{"compound": "Li2CdSiTeSe3", "space_group": "Cm, #8", "method": "DFT-r2SCAN", "electron band mass [m₀]": 0.20}
{"compound": "Mg4NbSbAs6", "space_group": "Cm", "method": "DFT-r2SCAN", "energy at which optical absorption first reaches 10 per micrometre [eV]": 1.621, "reflectivity at 589 nm [%]": 36.80, "RI at 589 nm": 3.523, "k (589 nm)": 1.356, "RI at 193 nm": 1.600, "k (193 nm)": 2.014}
{"compound": "Sc2S3", "system": "sheet", "method": "HSEsol", "EA [eV]": 4.8}
{"compound": "CsBaIrH6(1 1 0)", "space_group": "F-43m, #216", "system": "thickness t = 8.8 Å", "method": "DFT-HSE06", "EA [eV]": 1.4}
{"compound": "Mg3Cd3La8Ge2", "space_group": "I4/mmm, #139", "method": "SG4", "volume per atom [A^3/atom]": 28}
{"compound": "Pt2Pd9Cu", "space_group": "P4/mmm, #123", "method": "PET-MAD-S 1.6 (machine-learned potential)", "bulk modulus B [GPa]": 182}
{"compound": "Sn6AsTe3S2", "space_group": "C2/m", "system": "Ti substituting for Sn (site 1 of 2), 1 in 18", "method": "DFT-HSE06", "remark": "doubtful: it includes the strain energy of another functional's geometry", "energy of substitution [eV]": -2.1}
{"compound": "TiCo3", "system": "(0001) film, ~8 Å thick", "method": "PBEsol+SOC", "E_vac − EF [eV]": 4.9}